Simulation summary

Within PBEsol, Ba4AsSe2(110) (Cmcm) (8.7 Å slab) is found to have a γ_surf of 0.49 J m-2.
Within LDA, a neutral vacant boron site (VB) (site 3 of 3) in AlB2P3 (Pmm2) (relative to the pure elements, supercell of 48 atoms) (remark: doubtful: it includes the strain energy of another functional's geometry) is found to have a formation energy E_f of 2.10 eV.
RhTaP(001) (Pnma) (3.6 Å slab) was studied in r²SCAN, where its γ_surf equals 2.23 J m-2.
Within SOGGA, the (100) surface of Ba3Pt7Ga2 (C2/m) (9.2 Å film) is found to have a work function of 3.38 eV.
Within PET-OMat-S (machine-learned potential), neutral antisite zirconium on the titanium sublattice (ZrTi) (site 2 of 2) in TiZrHfN3 (P2/m) (relative to the pure elements, supercell of 24 atoms) is found to have a formation energy E_f of -0.05 eV.
Within PBEsol+U, RhNdSi3 (I4mm) is found to have a magnetic moment per atom of 0.61 μ_B/atom.
A (100) thin film of Al3ZnBa (ca. 13 Å thick, outermost zinc exchanged for cadmium) was studied in HSE06, where its calculated E_g equals 0.00 eV.
VNaCs2O4(010) (P21/m) (9.2 Å slab) was studied in vdW-DF-cx, where its VBM depth below vacuum equals 4.79 eV.